First-principles data

compound, symmetry, case, theory, remark, result
AgYS2, "P-42_1m, tetragonal", -, PBEsol, doubtful, mean electronic relative permittivity 8.257; long-wavelength refractive index (mean over directions) 2.873
ZnMgO2, "P4/mmm, tetragonal", -0.5% uniaxial strain parallel to [110], r2SCAN, -, lattice constant a 2.996 Å; lattice constant c 4.241 Å; density 5.310 g/cm³; mean distance to the nearest neighbour 2.111 Å; shortest distance from O to its first shell of neighbours 2.111 Å; longest distance from O to its first shell of neighbours 2.125 Å
CuPt6Mg, "Fm-3m, cubic", -, rSCAN, -, energy of formation -0.4 eV/atom
Al2In5P7, "R3m, rhombohedral", -, CAM-B3LYP, -, computed smallest direct gap 4.377 eV